DFT results

gaseous NiH(iPr-amd) (name: (N,N'-diisopropylacetamidinato)hydridonickel) was studied in ωB97M-V//ωB97X-D3(BJ), where its energy of the optimised anion relative to the vertically formed anion equals -0.24 eV.